Calculated properties

Task: estimate the PET-OMat, by classical dynamics result for Ag$_{5}$Fe$_{3}$Al$_{2}$S$_{10}$ in Pm (element: Ag, temperature: 600, vacancies: 2) (remark: an upper limit).
Answer: log10 of the Ag tracer diffusion coefficient (or its upper bound) at 600 K with 2% Ag vacancies, from MD with a universal interatomic potential -7.42 cm²/s and log₁₀ Ag-ion conductivity (or upper bound) at 600 K with 2% Ag vacancies from MD with a universal interatomic potential -2.79 S/cm